First-principles data

According to r2SCAN+rVV10, monoclinic Ag2In2Se3S (No. 5) has an isochoric specific heat at 298 K of 0.266 J/(g K). According to r²SCAN, orthorhombic ErScS3 (No. 62) has an isochoric specific heat at 298 K of 0.368 J/(g K). According to r²SCAN, rhombohedral K2Mg(SeO3)2 (No. 166) has an isochoric specific heat at 298 K of 0.609 J/(g K). At the r²SCAN level, cubic Hg3(AsO4)Br (No. 198) shows an isochoric specific heat at 298 K of 0.229 J/(g K).